Within LDA, a Ca3Mg2Al7(100) slab (#12) (9.2 Å film) is found to have a work function of 3.5 eV. Within GGA-PBEsol, a FeB2(10-10) slab (#194) (4.8 Å film) is found to have a net moment of 0.2 μB/atom. LaRhAsF (P4/nmm) was studied in PET-MAD-S 1.6 (machine-learned potential), where its energy of formation equals -2.2 eV/atom. TaAuZn2 (#65) was studied in AM05, where its density of states within about 0.4 eV of the Fermi level equals 0.375 states/eV per atom. Within AM05, the Ca_Ba defect in Ba2Au3SnSb4 (#21) (1 in 6) (remark: doubtful: it includes the strain energy of another functional's geometry) is found to have a substitution energy of 1.5 eV. Within GGA-PBEsol, Co2NiB (#82) is found to have a net moment of 0.6 μB/atom. The V_O^0 defect (next to 2 Pt and 1 Sn) in a sheet of SnPtO4 (36-atom cell) was studied in r²SCAN (remark: doubtful), where its electron affinity equals 5.9 eV. Within PET-OMAD-S (machine-learned potential), Ag3ZnAl6 (P-3m1) is found to have a volume of 16 Å³/atom. Within r²SCAN, a Sn4OF6(010) slab (#19) (10.7 Å film) is found to have an ionization energy of 5.8 eV. A neutral N interstitial in Cr3NbTi2N6 (P3m1) (48-atom cell) was studied in r²SCAN, where its largest shift of a host atom equals 0.269 Å. A sheet of PbO (Pnma) (2 layers) was studied in BEEF-vdW, where its electron affinity equals 2.7 eV. The (010) surface of Ge5S2Se2Te (Cm) (3.9 Å film) was studied in SG4, where its electron affinity equals 3.8 eV. Al7P5As2 (#160) was studied in HISS, where its theoretical widest gap near the Fermi level equals 2.210 eV and its theoretical gap between filled and empty levels equals 2.210 eV. Within PET-MAD-S 1.6 (machine-learned potential), a TiV2(110) slab (#139) (6.4 Å film) is found to have a surface energy of 2.4 J/m2. Within HSEsol, MgCdSSe (Pmn21) is found to have a theoretical band gap of 2.3 eV. an YSc2S3(10-10) slab (#164) (9.6 Å film) was studied in GGA-PBEsol, where its surface energy equals 1.4 J/m2. K2MnCl4Br2 (#139) was studied in WC, where its largest spin moment on one atom equals 2.819 μB. Within SevenNet-0 (machine-learned potential), Ti6Al2O (P-3m1) is found to have an energy of formation of -0.8 eV/atom. Zn substituting for Cd (site 4 of 6) in Cd6HgSe7 (R3m) (1 in 18) was studied in GGA-PBEsol (remark: doubtful: it relaxed to a cell whose proportions differ from the given one's by over 8%), where its theoretical gap between filled and empty levels equals 0.091 eV. The V_Te^0 defect (site 5 of 5) in Sn2Ge4SeTe5 (#1) (24-atom cell) was studied in GGA-PBEsol, where its mean outward shift of the defect site's first shell of neighbours equals -0.469 Å and its largest shift of a host atom equals 2.256 Å. Within r2SCAN+rVV10, the Ag_Pd defect in FePtPdCu (#119) (1 in 8) is found to have a density of states within about 0.4 eV of the Fermi level of 0.415 states/eV per atom, a spin polarisation near the Fermi level of -41.99 %, a net spin moment of the cell of 31.62 μB and a largest spin moment on one atom of 3.465 μB. Within HSE, a neutral O interstitial in WMo2SnS8 (P3m1) (36-atom cell, from the pure elements) (remark: doubtful: it includes the strain energy of another functional's geometry) is found to have a defect formation energy of -0.2 eV. Within mBEEF, the Mg_Ir^0 defect in Mg2IrCu3 (#166) (24-atom cell, from the pure elements) (remark: doubtful: it includes the strain energy of another functional's geometry) is found to have a defect formation energy of 0.9 eV. The Be_i^0 defect in BeZnSe2 (#115) (32-atom cell, from the pure elements) was studied in r²SCAN, where its defect formation energy equals 3.7 eV.